First-principles data

We ran PBE+U on AgCrSSe (space group R3m) and found that its maximum site-projected spin moment is 3.130 Bohr magnetons.
When HfTi3Se8 (space group No. 65) (constrained to the HfZr3Se8 lattice) is calculated with vdW-DF2, the maximum site-projected spin moment is 0.480 Bohr magnetons.
We ran DFT (PBE) on Y2NiGa8 (space group No. 123) and found that its maximum site-projected spin moment is 0.000 Bohr magnetons.
We ran HSE06 hybrid DFT on a 2D form of cobalt chloride (ε_biax = +2.4% in plane) and found that its maximum site-projected spin moment is 2.694 Bohr magnetons.